Formula	Space group	Case	Theory	Work function [eV]	expt.
erbium tungsten boride (ErWB4)	Cmmm, No. 65	(221) surface plane	r²SCAN	4.23	-
GdFeNi2Cu2 intermetallic	Cmmm, No. 65	(130) surface plane	r²SCAN	3.83	-
RaNbO3	Pm-3m	(110) surface	r²SCAN	3.30	-
La12Ni5Bi intermetallic	Immm, No. 71	(011) surface plane, spin polarisation off	r²SCAN	2.85	-
LiNb6Ir intermetallic	Pm-3, No. 200	(312) surface plane	r²SCAN	3.76	-
LuY2Au6	I4/mmm	(116) surface	r²SCAN	3.32	-
orthorhombic CaFeO3	-	(100) surface plane	r²SCAN	5.81	-
TaC	P63/mmc	(10-12) surface	r²SCAN	3.81	TaC (Fm-3m): work function 3.8 eV
zirconium niobium tin hydride (ZrNb2SnH6)	I4/mmm, No. 139	(105) surface plane	r²SCAN	4.02	-
LuScNi4B4C2	P4/mmm	(112) surface, no spin	r²SCAN	4.33	-
sodium beryllium boride (NaBeB4)	Cmcm, No. 63	(010) surface plane	r²SCAN+rVV10	2.49	-
Sc2InP	P63/mmc	(10-12) surface	r²SCAN	3.16	-